{"formula": "HfZr3S7Se", "sg": "P3m1", "case": "Nb substituting for Zr (site 1 of 3), 1 in 9", "xc": "r²SCAN+D3(BJ)", "a-axis lattice constant [Å]": 3.647, "c-axis length [Å]": 23.54, "average distance from the dopant site to its 6 nearest neighbors [Å]": 2.501, "per-atom volume change ΔV/V0 [%]": -1.303}
{"formula": "In2Si2Te5S", "case": "sheet", "xc": "PBEsol", "remark": "doubtful", "E_vac − E_CBM [eV]": 4.48}
{"formula": "K2NiF6", "sg": "Fm-3m", "case": "(110) surface, 5.7 Å film", "xc": "HISS", "calculated band gap Eg [eV]": 5.67}
{"formula": "(10-10)-oriented LaRuIn surface", "sg": "P-62m", "case": "12.9-Å-thick slab", "xc": "HSE06", "remark": "doubtful: it includes the strain energy of another functional's geometry", "surface energy γ [J/m^2]": 0.92}
{"formula": "(101)-oriented La4AgAl surface", "sg": "P4/mmm", "case": "10.9-Å-thick slab", "xc": "HSE06", "remark": "doubtful: it includes the strain energy of another functional's geometry", "surface energy γ [J/m^2]": 0.90}
{"formula": "(11-20)-oriented CaPdSeO6 surface", "sg": "P312", "case": "5.0-Å-thick slab", "xc": "MS-PBEl", "E_vac − E_CBM [eV]": 5.39}
{"formula": "(101)-oriented Ta5Rh4Pd surface", "sg": "P4/mmm", "case": "11.2-Å-thick slab", "xc": "PBEsol", "density of states N(E) averaged over approximately EF ± 0.2 eV [states/eV per atom]": 0.833}
{"formula": "AuAg4In7", "sg": "Amm2", "case": "neutral Ag-site vacancy (VAg), 24 atoms/cell", "xc": "r2SCAN", "density of states N(E) averaged over approximately EF ± 0.4 eV [states/eV per atom]": 0.375}